When the gas-phase dissociation Ga(CF3)⁺ → Ga + CF3⁺ is calculated with ωB97M-V//ωB97X-D3(BJ) (remark: not checked against measurements), the energy change on dissociation at 0 K is 3.23 eV.

We ran B3LYP-D4/C-PCM with no outer waters on aqueous [Zr(C2H3O2)2(OH)2(H2O)] (distorted pentagonal bipyramidal, singlet, ligand bound by 4 carboxyl O; ligand, in any protonation state: acetate) and found that its length of the O–H bond to the most positive H atom is 0.971 Å, its vibrational zero-point energy is 392.1 kJ mol⁻¹ and its coordination number of Zr is 7.

We ran HSE on B_S in free-standing monolayer 2H-WS2 (remark: such sites, shapes and spins missed their lab check) and found that its total spin moment, charge state -1 is 0.0 μ_B, its nearest-neighbour B–W distance in charge state -1 is 2.11 Å and its Bader charge on B (q = -1) is -0.38 e.

When the removal of one surface atom as H2O(g) on hydroxylated wurtzite ZnO(0001) (5.6 bridging OH/nm²) following adsorption of 1.8 HF/nm² (simulation cell with a 1.08 nm² cross-section parallel to the surface) is calculated with r2SCAN+rVV10 (remark: not checked against measurements; a rebuilt layer, which a real surface needn't reach; an upper bound; the polar slab has an unscreened field), the energy cost of removal at the easiest site found, with any ligands abstracted from the surface is 1.40 eV.

When an O atom (bonded to 1 In and 3 Zn; to 1 In and 2 Zn without the defect; 2.57 Å from the defect) at interstitial H (charge -1; as H on metal; nearest metals In at 1.8 Å, Ga at 2.7 Å, Zn at 2.9 Å, Ga at 2.9 Å and In at 2.9 Å) in amorphous InGaZnO4 (cooled at 3 K/ps) is calculated with HSE06 on r2SCAN geometries (remark: such values missed their lab check; a learned potential made the glass; usually not the lowest form at this charge; includes a lasting rearrangement of the glass), the ¹⁷O NMR quadrupolar coupling parameter C_Q is -1.75 MHz.

When the reaction Ru(chd)(CO)3 → Ru(chd)(CO)3* (between the inhibitors; Ru(chd)(CO)3 = tricarbonyl(1,3-cyclohexadiene)ruthenium) at a full inhibitor layer of butanal (bound by butanal → C4H7O* + ½ H2; 3.8 per nm²), less one molecule per cell, on clean Ru(0001) (1.57 nm² supercell, gas pressure 10 Pa) is calculated with transition-state theory on optB88-vdW//r2SCAN+rVV10 (remark: not checked against measurements; from a constrained structure, not a true saddle; the inhibitors move aside, over an unknown barrier; the top may be a constrained point on the way into the layer; with estimated vibrations), the log10 of the site-normalized net reaction rate in s⁻¹ at 150 °C, with competing channels neglected is -2.7, the log10 of the site-normalized net reaction rate in s⁻¹ at 250 °C, with competing channels neglected is -2.9 and the log10 of the site-normalized net reaction rate in s⁻¹ at 350 °C, with competing channels neglected is -3.0.

We ran r2SCAN+rVV10 on a freestanding (001)-oriented tetragonal ZrO2 (P42/nmc) thin film with a thickness of 6 cation layers (indexing cell 3.6 Å × 3.6 Å × 5.2 Å, H2O uptake of 1 per 26 Å² per side) (remark: not checked against measurements; the film left that phase as it relaxed, and what it became depends on the search) and found that its slab energy in excess of the bulk crystal and free H2O at 0 K, divided by the total area of both surfaces is 0.421 J/m² and its relative energy ΔE taking the bulk m-phase (P21/c) and isolated H2O at 0 K as zero is 174.0 meV per cation.

When an O atom (bonded to 3 In and 1 Zn; 2.77 Å from the defect) at an O vacancy (charge +2; the missing O was bonded to 3 In and 2 Zn; nearest metals In at 2.5 Å, In at 2.5 Å, Zn at 2.5 Å, In at 2.6 Å and Zn at 2.7 Å) in a-In-Zn-O (cation ratio In:Zn = 1:5) is calculated with LAK on r2SCAN geometries (remark: such values missed their lab check; a learned potential made the glass), the ¹⁷O NMR quadrupolar coupling parameter C_Q is 4.39 MHz.

We ran transition-state theory on optB88-vdW//r2SCAN+rVV10 (no better than guessing on published processes) on the initial uptake of bis(ethylbenzene)molybdenum with no inhibitor on clean molybdenum (110) versus OH-terminated amorphous SiO2 (4.1 OH/nm²) (precursor partial pressure 10 Pa) (remark: r2SCAN+rVV10 missed its lab check on sticking probabilities; first steps on ideal surfaces, not a film's selectivity; one patch of a glass that a learned potential made; the limits are for a further step that takes 1 s or no time; the slab has a lower form; this approach missed its lab check on selectivity; uptake on Mo(110) may be too high; uptake on SiO2 is rough) and found that its minimum log10 ratio of the uptake rate on Mo(110) to that on SiO2 at 150 °C is 0.0, its minimum log10 ratio of the uptake rate on Mo(110) to that on SiO2 at 250 °C is 2.0, its minimum log10 ratio of the uptake rate on Mo(110) to that on SiO2 at 350 °C is 2.6, its upper bound on log10 of the uptake-rate ratio, Mo(110) to SiO2, at 150 °C is 3.2, its upper bound on log10 of the uptake-rate ratio, Mo(110) to SiO2, at 250 °C is 6.3 and its upper bound on log10 of the uptake-rate ratio, Mo(110) to SiO2, at 350 °C is 8.4.

When grain boundary diffusion of N along the Σ7 (321)[-111] symmetric tilt boundary in fcc Rh is calculated with RPBE (remark: the same calculation in r2SCAN missed its lab check), the interstitial N migration energy along [-111] is 0.69 eV and the interstitial N migration energy along [1-45] is 0.83 eV.

When the gas-phase dissociative ionization e⁻ + SiBr(OMe)3 → Si(OMe)3 + Br⁺ + 2 e⁻ is calculated with ωB97M-V//ωB97X-D3(BJ) (remark: not checked against measurements), the thermochemical threshold at 0 K is 16.16 eV.

We ran r2SCAN + harmonic transition-state theory on threefold-coordinated Si atom bonded to two Si and one O, close to the interface of HfO2/SiO2 on Si(001) (0.6 Å into the Si from interface 1, the upper (001) face of Si against SiO2, total charge 0, reaction: Si• + H2S → Si-SH + H) (remark: one path at one site in one model; the released atom ends up bonded, not free; more than one step, with one saddle converged; only H's modes are counted, with one too many at the saddle; no tunnelling; not checked against measurements) and found that its forward H/D kinetic isotope effect at 125 °C is 0.7, its forward H/D kinetic isotope effect at 400 °C is 0.8, its KIE (kH/kD) of the reverse reaction at 125 °C is 0.8 and its KIE (kH/kD) of the reverse reaction at 400 °C is 0.9.

When a single W atom on unsupported pristine trigonal-prismatic (1H) monolayer WSe2 at 6% equibiaxial tensile strain (at its adsorption site) is calculated with r2SCAN+rVV10, the site-projected moment of W (Hirshfeld scheme) is 0.00 μ_B, the total spin moment M_tot is 0 μ_B and the closest W–Se distance is 2.45 Å.

When iron replacing gallium at the intrinsic stacking fault on the (111) plane in gallium nitride (F-43m, no. 216) (net charge 0 e) is calculated with r²SCAN, the Bader charge of Fe at the site nearest the fault plane is 1.54 e, the dNN(Fe), site closest to fault plane is 1.961 Å, the QTAIM charge of Fe at a site remote from the fault is 1.52 e, the Fe nearest-neighbour distance far from the fault plane is 1.964 Å and the relaxation volume far from the fault is 0.8 Å³.

We ran r2SCAN+rVV10 on Si-doped monoclinic ZrO2 (P21/c) with 6.25% of cation sites substituted (epitaxially strained to the (001) plane of the polar phase at +3% biaxial strain, in its own lowest-energy orientation, single Zr30Si2O64 SQS) (remark: not checked against measurements) and found that its average low-frequency dielectric constant at constant strain is 19.3, its static out-of-plane κ at fixed strain, long and twofold axes in the film plane is 20.8, its average ion-clamped dielectric constant ε∞ is 4.74, its smallest eigenvalue of the static εr tensor at zero strain change is 16.7, its intermediate principal component of the static permittivity tensor (clamped) is 20.1 and its highest principal static k value at fixed strain is 21.0.

We ran GGA-PBEsol on Ag on Co's site in B20 CoSi (P213) (remark: not checked against measurements) and found that its change in defect formation energy at -1.5% volumetric strain under hydrostatic deformation is 196 meV, its change in defect formation energy at +1.5% volumetric strain under hydrostatic deformation is -188 meV, its formation energy relative to the unstrained crystal at -2% biaxial strain in the (001) plane is 330 meV, its formation energy relative to the unstrained crystal at +2% biaxial strain in the (001) plane is -292 meV, its strain-induced shift in formation energy, uniaxial stress along [100], ε = -1% is 58 meV and its strain-induced shift in formation energy, uniaxial stress along [100], ε = +1% is -54 meV.